Hf$_{3}$FeRh$_{2}$ (space group No. 123), +2.4% biaxial strain in (001), no Poisson relaxation by MS-B86bl (remark: doubtful) → net magnetization 0.2 Bohr magnetons per atom
V$_{2}$Au$_{3}$Zn (space group No. 123) by GGA-PBEsol → net magnetization 0.0 Bohr magnetons per atom